| Formula | Case | Theory | Remark | Direction-averaged optical permittivity |
|---|---|---|---|---|
| tetragonal (P42/nmc) ZrO2 with Ga on 12.5% of the cation sites and compensating vacancies on 3.12% of the O sites | clamped to the polar phase's (001) plane at 0% biaxial strain, in its own lowest orientation, one quasi-random Zr28Ga4O62 cell | r2SCAN+rVV10 | not checked against measurements; the tetragonal cell is distorted, and is tetragonal only on average | 4.91 |
| P21/c monoclinic phase of ZrO$_{2}$ with Ti dopants occupying 9.38% of cation sites | stress-free, one quasi-random Zr29Ti3O64 cell | HSE06 | not checked against measurements | 4.62 |
| monoclinic (P21/c) Hf0.5Zr0.5O2 with S on 6.25% of the anion sites | stress-free, one quasi-random Hf16Zr16O60S4 cell | r2SCAN | not checked against measurements | 5.18 |
| Pca2₁ ZrO$_{2}$ with 12.5% Nd on cation sites, compensated by vacancies on 3.12% of O sites | stress-free, one quasi-random Zr28Nd4O62 cell | r2SCAN+rVV10 | not checked against measurements; the polar phase is strongly distorted | 4.93 |
| monoclinic HfO$_{2}$ of space group P21/c doped with Sc at a 3.12% cation-site fraction and F at a 1.56% anion-site fraction | stress-free, one quasi-random Hf31ScO63F cell | r2SCAN | not checked against measurements | 4.52 |
| Te-substituted ZrO$_{2}$ with the tetragonal P42/nmc structure and an Te cation fraction of 3.12% | stress-free, one quasi-random Zr31TeO64 cell | HSE06 | not checked against measurements | 4.79 |
| Hf$_{0.5}$Zr$_{0.5}$O$_{2}$:(Ge,Ti) in the polar Pca2₁ phase, on 3.12% and 3.12% of cation sites respectively | stress-free, one quasi-random Hf15Zr15GeTiO64 cell | PBEsol | not checked against measurements | 5.38 |
| monoclinic (P21/c) HfO2 with N on 1.56% of the anion sites and F on 1.56% of the anion sites | stress-free, Hf32O62NF cell | PBEsol | not checked against measurements | 4.96 |